DFT results

crystal  space group  case  theory  net magnetic moment [μB per atom]
vanadium dioxide  No. 2  -  HSE06  0.3
Ni2PdPt  -  thin (11-20)-oriented layer, about 8 Å thick, with Zn for the outermost Pd  BEEF-vdW  0.5
iron dititanate  No. 63  (001) surface, 20.0 Å film  r²SCAN+rVV10  0.5
Ni4CuPt2Rh  No. 139  -  PBEsol  0.1
MnSmSi  No. 129  (100) surface, 3.9 Å film  PBEsol+SOC  3.0
Zn3Mn2MgSe6  No. 189  -  v2-sregTM  0.8
Ga2NiCoIr2FeHf  No. 24  -  r2SCAN  0.5
Cs2VCl4Br2  I4/mmm  -  PBEsol  0.1
Mn2AlSi  I4/mmm  (100) surface, 7.5 Å film  HSE06  1.7
CoCaF4  No. 88  (101) surface, 9.4 Å film  r²SCAN+rVV10  0.5
Cu4AgNi  No. 164  (10-10) surface, 6.7 Å film  r2SCAN  0.1
RuCs2F2I2Br2  No. 69  -  mBEEF  0.2
Co2Si3  No. 164  (0001) surface, 13.9 Å film  PBEsol+SOC  0.1
AlCo4  No. 12  -  PBEsol  1.1
Al2EuGe2  No. 164  (11-20) surface, 6.3 Å film  HSE06  1.4
CuPd3Fe  No. 63  (001) surface, 3.9 Å film  HSE06  0.9